r2SCAN gives cadmium selenide (CdSe) (F-43m) (in shear on (111) along [1-10], other stresses relaxed) a distance between the Cd-Se neighbours that the load stretches most (at 36.8% shear strain) of 2.712 Å and a distance between the Cd-Se neighbours that the load stretches most (at 38.5% shear strain) of 2.717 Å.